DFT results

wurtzite AlN in P6_3mc, Zr_{Al}-S_{N} pair, charge 0, spin 1, about C3v symmetry, nucleus: Al with 4 N at 1.89 to 1.92 Å, 4.38 Å from the atom with the most spin; r2SCAN on HSE06 geometries (remark: the isotropic part lacks core polarization); isotropic component of the aluminum-27 hyperfine interaction -2.06 MHz; ²⁷Al anisotropic hyperfine constant b (A∥ = a + 2b) -0.09 MHz
θ-Al2O3, V_{Al}-N_{O} pair, charge +1, spin 1/2, on the Al site with 4 O at a mean 1.77 Å and the O site with 3 Al at a mean 1.83 Å, about C1 symmetry, nucleus: Al with 6 O at 1.83 to 2.00 Å, 2.7 Å from the atom with the most spin; r2SCAN on HSE06 geometries (remark: the isotropic part lacks core polarization); isotropic component of the aluminum-27 hyperfine interaction 39.7 MHz; ²⁷Al anisotropic hyperfine constant b (A∥ = a + 2b) 3.88 MHz